Simulation summary

Sc₂Rh₄ZnSn in R-3m, In replacing Zn (In_Zn), 1 in 4 / HSE03 / density of electronic states g(E) within roughly 0.4 eV on either side of the Fermi level: 0.333 states/eV per atom
YScCu₂Ga₂ in P-3m1, Al replacing Ga (Al_Ga), 1 in 12 / DFT-PBEsol / density of electronic states g(E) within roughly 0.4 eV on either side of the Fermi level: 0.572 states/eV per atom
Ta₇NbN₄ in P3m1 / HISS / density of electronic states g(E) within roughly 0.4 eV on either side of the Fermi level: 0.333 states/eV per atom
CoSe in P-3m1, P replacing Se (P_Se), 1 in 18 / DFT (LDA) / density of electronic states g(E) within roughly 0.4 eV on either side of the Fermi level: 0.934 states/eV per atom
PtAl₄Si in P4/mmm, Cu replacing Si (Cu_Si), 1 in 4 / LAK / density of electronic states g(E) within roughly 0.4 eV on either side of the Fermi level: 0.234 states/eV per atom
Sn5Ge2Si5 in P3m1, neutral Ge-on-Sn antisite (site 4 of 5), 36-atom cell / DFT-HSE06 / density of electronic states g(E) within roughly 0.4 eV on either side of the Fermi level: 0.032 states/eV per atom
ZrNi2Ge3 in I4/mmm, Sn substituting for Ge (7-fold site), 1 in 12 / DFT-r2SCAN / density of electronic states g(E) within roughly 0.4 eV on either side of the Fermi level: 0.379 states/eV per atom
Au₅GaSn₄ in P1, neutral Au-site vacancy (V_Au) (site 4 of 5), 30-atom cell / DFT-HSE06 / density of electronic states g(E) within roughly 0.4 eV on either side of the Fermi level: 0.345 states/eV per atom